Crystal  Case  Functional  Remark  Shift of the electron barrier (positive if the effective work function rises) [eV]
O interstitial in an W(110)/amorphous HfO$_{2}$/W(110) stack  1.2 Å from the electrode's outer plane at interface 1, 8.8×10¹³ per cm²  LAK  one site in one model; includes a wider rearrangement of the stack; only its sign was checked against measurements  0.03
interstitial oxygen in a stack of amorphous HfO$_{2}$ sandwiched between TiN(111) electrodes with 5.2 more O atoms per nm²  1.3 Å from the electrode's outer plane at interface 2, 8.6×10¹³ per cm²  HSE  one site in one model; the defect moves or rebonds away from this site; includes a wider rearrangement of the stack; run without spin; only its sign was checked against measurements  0.41
N_O in the TiN(001)/m-ZrO$_{2}$(010)/TiN(001) stack with 5.5 excess O per nm²  0.7 Å from the electrode's outer plane at interface 1, at a site bonded to 1 Ti + 2 Zr, 9.2×10¹³ per cm²  r²SCAN  one site in one model; the defect moves or rebonds away from this site; includes another atom's leaving its site; includes a wider rearrangement of the stack; only its sign was checked against measurements  0.03
one Mg atom replacing Hf in the TiN(111)/o-Hf$_{0.5}$Zr$_{0.5}$O$_{2}$/TiN(111) structure with 5.6 added O per nm²  3.0 Å from the electrode's outer plane at interface 1, at a site bonded to 7 O, 6.3×10¹³ per cm²  GGA-PBEsol  one site in one model; the oxide holds a little charge at the Fermi level; only its sign was checked against measurements  0.19